Crystal	Symmetry	Case	Method	Result
tetragonal CdCu2O4	I41/a, tetragonal	indium substituting for cadmium, 1 out of 4	OFR2	computed widest gap near the Fermi level 0.412 eV; computed gap between filled and empty levels 0.000 eV
Sc2AuGa3	P3m1	(11-20) surface, 4.3 Å film	r²SCAN+SOC	computed band gap 0.00 eV